Computed values

Q: What does r²SCAN give for K3 Na2 O6 Tc1 [#12]?
A: The E_f is -1.70 eV/atom.

Task: estimate the r2SCAN+rVV10 result for Ba2NiCuSb2 [P-6m2].
Answer: E_f -0.77 eV/atom

Task: estimate the r²SCAN result for Li6 Mg3 Tl1 [#11].
Answer: E_f -0.12 eV/atom

Q: What does r2SCAN+U+rVV10 give for Cu2Mg2(PO4)2(OH)2·5H2O [#15]?
A: The E_f is -1.66 eV/atom.

Q: What does r²SCAN give for Bi2 Ge1 Pd8 [#12]?
A: The E_f is -0.28 eV/atom.

Q: What does r²SCAN give for Au7 In2 Si2 Sr1 [#12]?
A: The E_f is -0.27 eV/atom.

Q: What does r²SCAN give for Cu1 Zn5 [#189]?
A: The E_f is -0.06 eV/atom.

Task: estimate the r²SCAN result for Au4 Bi3 Pd2 [#12].
Answer: E_f -0.01 eV/atom

Task: estimate the r2SCAN+rVV10 result for H1 Se2 Sn1 [#6].
Answer: E_f -0.20 eV/atom

Q: What does r²SCAN give for LaY3S4 [Pm-3m]?
A: The E_f is -2.26 eV/atom.

Q: What does r2SCAN+U+rVV10 give for Cl6 K1 Mn2 [#12]?
A: The E_f is -1.60 eV/atom.

Q: What does r2SCAN+rVV10 give for Au1 Ba2 S5 U1 [#36]?
A: The E_f is -1.74 eV/atom.

Q: What does r2SCAN+rVV10 give for Br2 Cl4 Cs2 Pa1 [#12]?
A: The E_f is -2.27 eV/atom.

Task: estimate the r2SCAN+rVV10 result for Cl1 Cu6 I5 [#156].
Answer: E_f -0.23 eV/atom

Task: estimate the r²SCAN result for Ag3 Cs4 F10 [#139].
Answer: E_f -2.17 eV/atom

Task: estimate the r²SCAN result for F6 In2 Zr1 [#164].
Answer: E_f -3.05 eV/atom

Q: What does r²SCAN give for Sc6 Se3 Si2 Te1 [#12]?
A: The E_f is -1.43 eV/atom.

Q: What does r2SCAN+rVV10 give for CePa3Se8 [R-3m]?
A: The E_f is -1.68 eV/atom.

Task: estimate the r2SCAN+rVV10 result for Br1 H2 I3 U2 [#156].
Answer: E_f -1.12 eV/atom

Task: estimate the r²SCAN result for CaEu4F10 [Immm].
Answer: E_f -4.11 eV/atom

Q: What does r2SCAN+rVV10 give for Ca2 Cl8 Na1 Y1 [#10]?
A: The E_f is -2.65 eV/atom.

Q: What does r²SCAN give for O4 Sb1 Ta1 [#7]?
A: The E_f is -2.33 eV/atom.

Task: estimate the r2SCAN+rVV10 result for Bi1 C1 La3 [#62].
Answer: E_f -0.67 eV/atom

Task: estimate the r²SCAN result for Cs2 H5 Na3 [#12].
Answer: E_f -0.24 eV/atom